First-principles data

Ni(iPr-dad)2 adsorbed on Al-terminated NiAl(100), iPr-dad: 1,4-diisopropyl-1,4-diazabutadiene by detailed balance with unit sticking on optB88-vdW//rev-vdW-DF2 (remark: the same calculation in rev-vdW-DF2 missed its lab check on binding energies) => log10(k_d/s⁻¹) for desorption at 200 °C -10.6, log10(k_d/s⁻¹) for desorption at 300 °C -5.2, log10(k_d/s⁻¹) for desorption at 400 °C -1.4
AlF3 adsorbed on Al-terminated Ni2Al3(10-11) by detailed balance with unit sticking on RPBE//rev-vdW-DF2 (remark: the same calculation in rev-vdW-DF2 missed its lab check on binding energies) => log10(k_d/s⁻¹) for desorption at 200 °C -4.4, log10(k_d/s⁻¹) for desorption at 300 °C -0.8, log10(k_d/s⁻¹) for desorption at 400 °C 1.7
O₃/Rh(100) by detailed balance with unit sticking on RPBE//rev-vdW-DF2 (remark: the same calculation in rev-vdW-DF2 missed its lab check on binding energies; a stray imaginary mode, so a lower structure may lie near; some starts fell apart, so it may be short-lived) => log10(k_d/s⁻¹) for desorption at 200 °C -5.9, log10(k_d/s⁻¹) for desorption at 300 °C -2.1, log10(k_d/s⁻¹) for desorption at 400 °C 0.5